DFT results

[B2GP-PLYP-D3(BJ)//ωB97X-D3(BJ)] reaction Te(OH)(g) + e⁻ → Te⁺(g) + OH⁻(g) + e⁻ (remark: not checked against measurements): 0 K thermochemical threshold energy = 9.73 eV
[LAK] ZrTi2Ni9 (R-3m), r2SCAN structure: average Fermi velocity = 3.74 ×10⁵ m/s
[rev-vdW-DF2//r2SCAN+rVV10] dehydrated a-SiO2 (1.4 free OH nm⁻², strained and exposed Si), reaction Hf(NMe2)4 → HfC4H12N2* + C2H6N* + C2H6N* (Hf(NMe2)4 = tetrakis(dimethylamido)hafnium) at a full inhibitor layer of butanethiol (bound by BuSH → C4H9S* + H*; 0.7 per nm²), 1.45 nm² cell (remark: not checked against measurements; an unconfirmed saddle; one patch of a glass that a learned potential made; the slab has a lower form): saddle-point energy relative to the isolated reactants = -0.84 eV, barrier height measured from the adsorbed state = 0.98 eV
[ωB97M-V//r2SCAN+rVV10] amorphous Al2O3 with 7.2 OH per nm², full inhibitor layer of acetylacetone (enol) (bound by Hacac + OH* → C5H7O2* + H2O), 1.11 nm² cell, 3.6 molecules per nm² (remark: r2SCAN+rVV10 missed its lab check on layers' densities and losses; one patch of a glass that a learned potential made; the slab has a lower form): average reaction energy per molecule = -0.45 eV, reaction energy for refilling the vacancy left by the most weakly bound molecule = -0.10 eV
[HISS] interstitial H near the interface of SiO2 on the polar faces of 4H-SiC, 1.0 Å into the 4H-SiC from interface 1, the Si face, (0001), of 4H-SiC against SiO2, bonded to 1 C + 1 Si at charge +1, bonded to 3 Si at charge -1 (remark: one site in one model; a metastable level in HSE06; the same calculation in HSE06 missed its lab check): thermodynamic charge-state transition energy (+1/0) measured from the valence band top of 4H-SiC = 2.88 eV
[r2SCAN] low-density non-crystalline InGaZnO4 (mass density 4.75 g/cm³), In atom (neighbours O at 2.07, 2.08, 2.09, 2.26 and 2.49 Å; nearest metal Ga at 3.21 Å; 2.81 Å from the defect) at interstitial H (charge +1; as a hydroxyl; nearest metals In at 2.7 Å, In at 2.8 Å, Zn at 2.9 Å, In at 3.2 Å and In at 3.6 Å) (remark: not checked against measurements; a learned potential made the glass; includes a lasting rearrangement of the glass; without the cell's charged background, about 0.2 eV higher per unit of positive charge; with the core hole its sign may differ): In 1s BE shift (initial state only) vs. mean In BE of the defect-free film = 0.51 eV, initial-state contribution to the In 1s binding energy shift, referenced to the same atom with no defect present = 0.53 eV
[RPBE ΔSCF on r2SCAN+rVV10 geometries] clean (001) face of TiSi2 in the C54 structure, surface Si atom (bonded to Si and 4 Ti, and to C of the adsorbate; level with the adsorbate-free surface's top heavy atom) beside reacted hexafluorobutadiene (split into C4F3 (on Si and Ti) and 3 × F (on Ti)), coverage 0.64 per nm² (remark: its lab check passed, but had no case like this; the thin slab distorts; the surface is metastable, as it has a lower form; other products may be lower): Fermi-referenced Si 2p3/2 XPS binding energy calibrated to a single measured peak = 99.47 eV, Si 2p3/2 binding energy shift relative to the substrate peak = 0.39 eV
[BEEF-vdW on rev-vdW-DF2 geometries] bare Cu(111), ordered monolayer of the carboxylic acid C3H6O2 (R-COOH → RCOO* + ½ H2, R = ethyl), 4.55 molecules per nm², 1 per cell (remark: not checked against measurements): reaction energy per molecule relative to the uncoated surface and gas-phase molecules (negative = favorable) = -0.52 eV, work function of the bare surface = 4.98 eV
[ωB97M-V//r2SCAN+rVV10] β-phase ZrF4(100), ligand transfer F* + TiCl4 → Cl* + TiFCl3, which hands Cl to a top Zr atom (originally bonded to 6 F), 1.54 nm² cell (remark: r2SCAN+rVV10 missed its lab check on barriers; a higher saddle may lie on the way; a lower path may exist; the saddle may be that of another motion): barrier height measured from the adsorbed state = 0.43 eV, ΔE_TS (relative to the separated reactants) = -0.51 eV, activation energy of the reverse reaction, measured from the adsorbed products = 0.07 eV, maximum energy climb along the path through desorption, from any state to a later one = 0.97 eV
[RPBE//rev-vdW-DF2] Cp/Si-terminated NbSi2(10-12), 1.53 nm² cell (remark: not checked against measurements; the surface itself rearranges): E_f per adsorbate at 5.2 nm⁻² (average, referenced to CH4(g) and H2(g)) = 7.61 eV, E_f per adsorbate at 5.9 nm⁻² (average, referenced to CH4(g) and H2(g)) = 7.90 eV
[RPBE//rev-vdW-DF2] reaction Ru(dmbd)(CO)3(g) + 6 AlH3(N(CH3)3)(g) → RuAl6(s) + dmbd(g) + 6 N(CH3)3(g) + 3 CO(g) + 9 H2(g), dmbd: 2,3-dimethylbutadiene (remark: this method missed its lab check, putting depositions too far uphill): electronic contribution to the reaction energy = -0.98 eV, Gibbs free energy change at 200 °C for gaseous reactants and products each at 1 bar = -8.69 eV, Gibbs free energy change at 300 °C for gaseous reactants and products each at 1 bar = -10.18 eV, Gibbs free energy change at 400 °C for gaseous reactants and products each at 1 bar = -11.67 eV
[CCSD(T)//ωB97X-D3(BJ)] gas-phase dissociation Zn(NEtMe) → Zn + NEtMe (remark: not checked against measurements): bond strength (BDE, 0 K) = 0.58 eV
[harmonic transition-state theory on optB88-vdW//rev-vdW-DF2] reaction Sc(MeCp)3* → Sc(cyclo[C(CH2)CHCHCHCH])(MeCp)2* + H* on Al/Sc-terminated Al3Sc(111) (remark: the same calculation in rev-vdW-DF2 missed its lab check on barriers): log10(k_f/s⁻¹) at 200 °C = 1.9, log10(k_f/s⁻¹) at 300 °C = 3.9, log10(k_f/s⁻¹) at 400 °C = 5.3, log10 of the reactive sticking coefficient at 300 °C = -0.8
[r2SCAN] Ta2C (P-3m1): bulk modulus B (uniform strain, no internal relaxation) = 289 GPa
[r2SCAN] H-doped Σ7 (321)[-111] symmetric tilt grain boundary in fcc Ir, most stable site, one solute atom per 0.83 nm²: shortest H-Ir distance from the solute = 1.72 angstrom, Q_Bader(H solute) = -0.04 e, Voronoi volume of the H solute = 10.2 Å^3
[HSE06 (relaxed in HSE06)] molecular N2 at an interstitial site in a-In-Ga-O (In:Ga atomic ratio 1:2), at a site beside a void where it rests at charge 0 as an N2 molecule, with N bonded to In at 2.56 Å, and N bonded to no metal, Fermi level at the conduction band minimum, against N2 gas (remark: a learned potential made the glass; not checked against measurements; without dispersion; one site in one model): formation energy of the defect in the 0 charge state = 1.90 eV
[PBE0-D3(BJ)] gaseous ZnEt2(OMe2): dipole moment of the molecule, μ = 2.57 D, highest occupied molecular orbital (HOMO) energy = -6.14 eV, theoretical H-L gap = 5.84 eV, ZPE correction to the electronic energy = 551.4 kJ/mol, standard molar entropy at 298 K = 487 J/(mol K), harmonic vibrational frequency of the most intense IR band = 3019 cm^-1
[transition-state theory on CCSD(T)//PBE0-D3(BJ)] the gas-phase reaction MnCp2 + NH3 → MnCp(NH2) + CpH (remark: not checked against measurements; the saddle lies below the separated products; a ground state's spin is unsure; the barrier from the reactants' complex may be much higher): log10 of the rate per molecule in s⁻¹ at a co-reactant partial pressure of 100 Pa and 200 °C = -6.4, log10 of the rate per molecule in s⁻¹ at a co-reactant partial pressure of 100 Pa and 300 °C = -4.9, log10 of the rate per molecule in s⁻¹ at a co-reactant partial pressure of 100 Pa and 400 °C = -3.9
[scalar-relativistic r2SCAN] isolated neutral F–Br diatomic system, lowest electronic state found, relative to the separate atoms (remark: not checked against measurements): interatomic potential at 1 Å = 40.68 eV, interatomic potential at 1.1 Å = 21.80 eV, interatomic potential at 1.2 Å = 10.81 eV, interatomic potential at 1.3 Å = 4.438 eV, interatomic potential at 1.4 Å = 0.787 eV, interatomic potential at 1.5 Å = -1.232 eV
[r2SCAN on r2SCAN+rVV10 geometries] pristine InP(110), intact adsorbed acetic acid, coverage 0.68 per nm²: change in the vacuum energy level from the adsorbate-free to the adsorbate-covered surface = -0.47 eV
[r2SCAN+rVV10] monoclinic ZrO2 (P21/c) alloyed with Ce at 12.5% of the metal sites, stress-free, one quasi-random Zr28Ce4O64 cell: Bader charge of Ce (average) = 2.41 e, Bader charge of Zr (average) = 2.68 e, Bader charge of O (average) = -1.32 e
[r2SCAN+rVV10] wurtzite-type GaN with yttrium substituted on 16.7% of the cation sites, (0001) film at -2% biaxial strain, one quasi-random Ga40Y8N48 cell, single domain (remark: this method missed its lab check): piezoelectric modulus d33,f of a laterally clamped film along the surface normal = 2.81 pm/V
[transition-state theory on ωB97M-V//r2SCAN+rVV10] amorphous Si3N4 with 4.3 NH2 and 4.3 NH per nm², reaction MeSO3H → O3SMe* + H* (by O-H scission, opening one of the surface's Si-N bonds; MeSO3H = methanesulfonic acid), 1.16 nm² cell, gas at 10 Pa (remark: r2SCAN+rVV10 missed its lab check on sticking probabilities; a higher saddle may lie on the way; its edge-sharing tetrahedra may be unusually reactive; one patch of a glass that a learned potential made; the product can fall back, so it assumes a further step that takes 1 s; the slab has a lower form; with estimated vibrations): common logarithm of the net per-site reaction rate in s⁻¹ at 150 °C, competition from other reactions ignored = 1.6, common logarithm of the net per-site reaction rate in s⁻¹ at 250 °C, competition from other reactions ignored = -1.3, common logarithm of the net per-site reaction rate in s⁻¹ at 350 °C, competition from other reactions ignored = -3.3, common logarithm of the net per-site reaction rate in s⁻¹ at 450 °C, competition from other reactions ignored = -4.7
[r2SCAN] amorphous InZnO_x (In/Zn = 1/3), Zn atom (bonded to 4 O and 1 H; to 4 O without the defect; 1.74 Å from the defect) at interstitial H (charge -1; as H on metal; nearest metals Zn at 1.7 Å, Zn at 1.7 Å, Zn at 2.9 Å, In at 2.9 Å and Zn at 3.1 Å) (remark: such values missed their lab check; a learned potential made the glass; usually not the lowest form at this charge): C_Q(⁶⁷Zn) = 24.3 MHz, η (EFG) = 0.79
[transition-state theory on r2SCAN+rVV10 (no better than guessing on published processes)] pristine Ru(0001) against a methylated amorphous SiO2 model of SiOCH bearing 2.8 Si-CH3 and 1.4 OH groups per nm², initial uptake of tricarbonyl(trimethylenemethane)ruthenium after the inhibitor benzotriazole (100 Pa; a full layer wherever it stays), precursor at 10 Pa (remark: this method missed its lab check on sticking probabilities; first steps on ideal surfaces, not a film's selectivity; one patch of a glass that a learned potential made; the limits are for a further step that takes 1 s or no time; the slab may have a lower form; this approach missed its lab check on selectivity; uptake on Ru(0001) is rough; uptake on SiOCH may be too low): lower limit of log10 of the uptake-rate ratio Ru(0001)/SiOCH at 250 °C = 9.7, lower limit of log10 of the uptake-rate ratio Ru(0001)/SiOCH at 350 °C = 8.9, upper limit of log10 of the uptake rate on Ru(0001) over that on SiOCH at 250 °C = 11.1, upper limit of log10 of the uptake rate on Ru(0001) over that on SiOCH at 350 °C = 12.2
[B2GP-PLYP-D3(BJ)//ωB97X-D3(BJ)] gas-phase dissociative electron attachment e⁻ + BHEt → BH⁻ + C2H5 (remark: not checked against measurements): 0 K thermochemical threshold energy = 3.35 eV
[RPBE] SiTi (No. 62), Ni dopant on a Ti site (remark: not checked against measurements): E_f − E_f,min for Ni sites, Ti-rich limit bounded by zero native defect formation energy = 4.04 eV, E_f − E_f,min for Ni sites, Si-rich limit bounded by zero native defect formation energy = 0.00 eV, relative formation energy of Ni (most stable site = 0) at chemical potentials midway between the two limits = 0.84 eV
[r2SCAN+rVV10//rev-vdW-DF2] splitting of chemisorbed CH2CN into adsorbed CHCN and a hydrogen adatom on Si-terminated CoSi2(111) (remark: the same calculation in rev-vdW-DF2 missed its lab check): activation energy from the adsorbed reactant = 1.15 eV
[rev-vdW-DF2 on r2SCAN+rVV10 geometries] amorphous SiOCN with 11% H (modelled as Si40O40N18C10H14), reaction Si-C + H2 → Si-H + H-C of one molecule with one Si-C bond, at one 1.84 Å bond picked as typical, with the attacked Si bonded to 1 O, 2 N and 1 C, and the leaving C to 2 H and 2 Si at angles of 106°, 113° and 114° to the bond (remark: the same calculation in r2SCAN+rVV10 missed its lab check on reaction energies; the glass is a bond-switching model): overall reaction energy from the free gas molecule and guest-free glass to the product (negative if downhill) = 1.64 eV
[B2GP-PLYP-D3(BJ)//ωB97X-D3(BJ)] gaseous AsF5, name: arsenic pentafluoride (remark: not checked against measurements): adiabatic ionization potential (cation consists of loosely bound fragments) = 13.55 eV, EA_v = 0.57 eV, AEA = 2.63 eV, negative-ion vertical detachment energy = 4.42 eV
[r2SCAN+rVV10] freestanding rutile-type TiO2 (P42/mnm) nanosheet with (110) faces and a thickness of 4 cation layers, 2×1 cell, with 1 × (O replaced by 2 F) on each face per 38 Å² cell (remark: the same calculation in HSE06 missed its lab check; the k-mesh can miss a band edge): ionisation potential from the bulk valence band maximum averaged over the two faces = 8.08 eV
[r2SCAN] amorphous In-Ga-Zn-O (In:Ga:Zn = 1:1:2), Zn atom (with a share of the trapped electrons; neighbours O at 1.93, 2.05 and 2.25 Å; nearest metal Ga at 2.41 Å; 4.02 Å from the defect) at interstitial H (charge -1; as a hydroxyl; nearest metals Zn at 2.3 Å, Zn at 2.3 Å, Ga at 2.5 Å, Ga at 2.8 Å and In at 3.0 Å) (remark: not checked against measurements; a learned potential made the glass; metals trap two of the electrons, and in HSE06 such forms are almost never as stable as charge +1; without the cell's charged background, about 0.2 eV higher per unit of positive charge; with the core hole its sign may differ): Zn 1s BE shift (initial state only) vs. mean Zn BE of the defect-free film = 1.05 eV, initial-state contribution to the Zn 1s binding energy shift, referenced to the same atom with no defect present = 0.86 eV